Compound  Functional  Remark  Harmonic cV at 500 K [J/(g K)]  Harmonic cV at 600 K [J/(g K)]
melt-quenched amorphous Sb23Se10Te67  r2SCAN+rVV10  a learned potential made the glass  0.204  0.204